DFT results

With DFT-r2SCAN, we obtain for Ca3Al2P4 (C2/c) a Ca phonon band center of 167 cm⁻¹, an Al phonon band center of 301 cm⁻¹ and a P phonon band center of 255 cm⁻¹.
Calculations on monoclinic Ge1 Ni2 Si1 (P21/m) with DFT-r2SCAN yield a Ni phonon band center of 201 cm⁻¹, a Ge phonon band center of 182 cm⁻¹ and a Si phonon band center of 306 cm⁻¹.
With DFT-r2SCAN, we obtain for pyrochlore Tm2Ru2O7 an average phonon wavenumber of 353 cm⁻¹, a Debye temperature Θ_D based on the mean phonon frequency ⟨ω⟩ of 677 K, a width of the largest phonon bandgap of 22 cm⁻¹, a zero-point energy of 65.6 meV/atom and a constant-volume specific heat capacity at 298 K of 0.323 kJ/(kg K).
With DFT-r2SCAN, we obtain for monoclinic Sc2 Se3 (C2/c) a Sc phonon band center of 194 cm⁻¹ and a Se phonon band center of 139 cm⁻¹.